Within WC, HfIr3CoRh2As4 (space group Pm) (remark: doubtful: it includes the strain energy of another functional's geometry) is found to have a ΔH_mix relative to HfIr3Rh3As4 (Amm2) and HfIr3Co3As4 (Amm2) of 9.863 meV atom⁻¹.